Computed values

| Crystal | Case | Method | Remark | Quadrupole coupling C_Q of ⁷¹Ga [MHz] | Field-gradient asymmetry η |
|---|---|---|---|---|---|
| amorphous InGaZnO4 of low density (4.75 g/cm³) | Ga atom (bonded to 4 O at 1.80 to 1.91 Å), defect-free, quenched sample 6 | r²SCAN | such values missed their lab check; a learned potential made the glass | -24.9 | 0.67 |